{"compound": "Cs3Tl2I2Br5", "space_group": "I4/mmm", "method": "r²SCAN+rVV10", "CIELAB lightness L*": 43, "CIELAB a* (+ red, − green)": 0.00, "CIELAB b* (+ yellow, − blue)": 10, "chroma in the CIE L*a*b* colour space": 10}
{"compound": "AgCu3Cr8Se16", "space_group": "R3m", "method": "r2SCAN meta-GGA", "V/N [Å3/atom]": 20}
{"compound": "Ca5AgIn4", "space_group": "P4/mmm", "method": "r2SCAN meta-GGA", "Drude plasma frequency [eV]": 5.52, "√⟨v_F²⟩ [×10⁵ m/s]": 8.28, "ρ·λ [×10⁻¹⁶ Ω m²]": 14.3, "lowest free-carrier plasma energy [eV]": 5.00, "largest intraband plasma frequency [eV]": 5.75, "electrical resistivity times electron mean free path (ρ·λ) for transport along the best axis [×10⁻¹⁶ Ω m²]": 12.9}
{"compound": "Ta3TeI7", "space_group": "P63mc", "method": "r²SCAN+SOC", "valence-band spin splitting [meV]": 0.00, "SOC-induced conduction-band spin splitting [meV]": 0.00, "k-linear conduction-band spin-splitting coefficient [eV Å]": 0.08}
{"compound": "KBaMnO4", "space_group": "Pnma", "method": "r²SCAN+U", "effective density of states in the valence band at 300 K [cm^-3]": 1.1e+20, "splitting between the top valence band and the next same-spin band [eV]": 0.00, "energy spacing ΔE between the α- and β-spin valence-band tops [eV]": 1.26}
{"compound": "Ba3Ag2Si4", "space_group": "C2/m", "method": "r2SCAN meta-GGA", "Vzz(Ag) [×10²¹ V/m²]": 15.3, "EFG asymmetry (Ag)": 0.45}
{"compound": "Y2ZnAl2", "space_group": "P4/mbm", "method": "r2SCAN meta-GGA", "ΔHf [eV/atom]": -0.4}
{"compound": "YNb2Ir2", "space_group": "I4/mmm", "method": "r2SCAN meta-GGA", "average QTAIM atomic volume of Y [Å³]": 16.4, "average QTAIM atomic volume of Nb [Å³]": 15.3, "average QTAIM atomic volume of Ir [Å³]": 27.7}
{"compound": "Sc3HfAl8", "space_group": "P3m1", "method": "r2SCAN meta-GGA", "mean Bader effective charge QB of Sc [e]": 1.37, "mean Bader effective charge QB of Hf [e]": 0.86, "mean Bader effective charge QB of Al [e]": -0.62}
{"compound": "C6H2Cl4InN2S4", "space_group": "Cmcm", "method": "r²SCAN+rVV10", "number of 2p electrons per nitrogen atom in filled states": 3.5, "barycentre of the filled part of the N 2p band referenced to the valence band edge Ev [eV]": -5.45, "number of 1s electrons per hydrogen atom in filled states": 0.7, "barycentre of the filled part of the H 1s band referenced to the valence band edge Ev [eV]": -7.07, "number of 3p electrons per sulfur atom in filled states": 3.3, "barycentre of the filled part of the S 3p band referenced to the valence band edge Ev [eV]": -5.07}
{"compound": "CsPbTaO4", "space_group": "P21/m", "method": "r²SCAN+rVV10", "energy spacing of the two uppermost valence bands [eV]": 0.08}
{"compound": "NaYMgCl6", "space_group": "P-31c", "method": "r²SCAN+rVV10", "energy spacing of the two uppermost valence bands [eV]": 0.01}
{"compound": "Y8AuTe4Se3", "space_group": "R-3m", "method": "r²SCAN+rVV10", "ΔHf [eV/atom]": -1.7}
{"compound": "TlLaBr", "space_group": "P-3m1", "method": "r2SCAN meta-GGA", "band gap Eg neglecting spin-orbit coupling (r2SCAN) [eV]": 0.54}
{"compound": "C15H8OCl4", "space_group": "P1", "method": "r²SCAN+rVV10 shifted to the HSE06 gap", "refractive index at 589 nm for light polarized at 13° to a": 1.68, "RI at 589 nm (vibration direction 42° from b)": 2.00, "principal index of refraction at λ = 589 nm with vibration direction 33° from c": 2.49}
{"compound": "PbFe3(CO3)4", "space_group": "C2", "method": "r²SCAN+U", "E_hull [meV atom⁻¹]": 25, "volumetric mass density [g/cc]": 4.61, "heat of formation with spin-orbit effects included [eV/atom]": -1.560}
{"compound": "SrIrIO6", "space_group": "P312", "method": "r2SCAN meta-GGA", "V/N [Å3/atom]": 14}
{"compound": "La4PN2Te2", "space_group": "C2/m", "method": "HSE06 hybrid DFT", "max. abs. magnetic moment per P atom (within atomic spheres) [μB]": 0.41, "max. abs. magnetic moment per Te atom (within atomic spheres) [μB]": 0.10}
{"compound": "DyHo2YN4", "space_group": "P2/m", "method": "r2SCAN meta-GGA", "remark": "4f levels left out", "E_hull [meV atom⁻¹]": 2, "volumetric mass density [g/cc]": 9.15}
{"compound": "Cs3KTe4", "space_group": "Immm", "method": "r²SCAN+rVV10", "dNN(Te–Te) [Å]": 2.77, "shortest K–Te distance [Å]": 3.36, "shortest Cs–Te distance [Å]": 3.86}
{"compound": "K5GaO4", "space_group": "Pmmn", "method": "HSE06 hybrid DFT", "calculated Eg [eV]": 3.5}
{"compound": "Rb2AgScI6", "space_group": "Fm-3m", "method": "r²SCAN+rVV10", "Vzz(Rb) [×10²¹ V/m²]": 0.00, "Vzz(Ag) [×10²¹ V/m²]": 0.00, "Vzz(Sc) [×10²¹ V/m²]": 0.00, "Vzz(I) [×10²¹ V/m²]": 27.3, "EFG asymmetry (I)": 0.00, "I quadrupolar coupling constant CQ (absolute value) [MHz]": 454}
{"compound": "Na2Ge2Se5", "space_group": "Pna21", "method": "r²SCAN+rVV10", "number of 4s electrons per germanium atom in filled states": 1.3, "barycentre of the filled part of the Ge 4s band referenced to the valence band edge Ev [eV]": -9.36, "number of 4p electrons per germanium atom in filled states": 2.3, "number of 4p electrons per selenium atom in filled states": 4.6, "barycentre of the filled part of the Se 4p band referenced to the valence band edge Ev [eV]": -1.89}
{"compound": "Ca3BiAs", "space_group": "Pmmn", "method": "r²SCAN+rVV10", "elastic constant C11 [GPa]": 83.9, "elastic constant C12 [GPa]": 20.4, "elastic constant C13 [GPa]": 38.4, "elastic constant C22 [GPa]": 72.2, "elastic constant C23 [GPa]": 18.5, "elastic constant C33 [GPa]": 65.3}
{"compound": "HfSnTe3", "space_group": "Pnma", "system": "119Sn Mössbauer spectrum", "method": "r²SCAN+rVV10", "Sn Mössbauer isomer shift with respect to CaSnO3 or SnO2 [mm/s]": 3.28, "Sn Mössbauer ΔEQ [mm/s]": 0.68, "Vzz(Sn) [×10²¹ V/m²]": -7.75, "EFG asymmetry (Sn)": 0.63}
{"compound": "Sc6SbAs5", "space_group": "C2/m", "method": "r2SCAN meta-GGA", "worst-axis resistivity scaling figure of merit ρ0 × λ [×10⁻¹⁶ Ω m²]": 52.3}
{"compound": "ScZnAlGe2", "space_group": "P3m1", "method": "r2SCAN meta-GGA", "optical dielectric constant (real part, 633 nm)": 8.2, "optical dielectric constant (imaginary part, 633 nm)": 18}
{"compound": "InVF2", "space_group": "R-3m", "method": "r²SCAN+U+rVV10", "partial DOS of In 5s states at EF per eV and In atom": 0.10, "partial DOS of In 5p states at EF per eV and In atom": 0.50, "partial DOS of V 3d states at EF per eV and V atom": 0.012, "partial DOS of F 2p states at EF per eV and F atom": 0.005}
{"compound": "Ag2HgGeS4", "space_group": "I-42m", "method": "r2SCAN meta-GGA", "me* (DOS) [m_0]": 0.12, "electron effective density of states (Nc) at 300 K [cm^-3]": 1.1e+18, "gap to the next-higher conduction band [eV]": 2.43, "mh* [m_0]": 0.95, "mdh* [m_0]": 1.9, "effective density of states in the valence band at 300 K [cm^-3]": 6.8e+19}
{"compound": "C4H10BClN2O", "space_group": "P-1", "method": "r²SCAN+rVV10", "ΔHf [eV/atom]": -0.2}
{"compound": "La2Cu5Al5", "space_group": "Pmmm", "method": "r2SCAN meta-GGA", "modulus of rigidity [GPa]": 61.1, "Young's modulus E [GPa]": 152, "Poisson's ratio σ": 0.25, "volumetric mass density [g/cc]": 5.86, "bulk modulus (K) [GPa]": 100, "universal anisotropic index": 0.22}
{"compound": "GaAl2Te3", "space_group": "C2/m", "method": "r²SCAN+SOC", "valence-band spin splitting [meV]": 0.00, "valence-band spin-splitting coefficient α [eV Å]": 0.00, "SOC-induced conduction-band spin splitting [meV]": 0.00, "k-linear conduction-band spin-splitting coefficient [eV Å]": 0.00}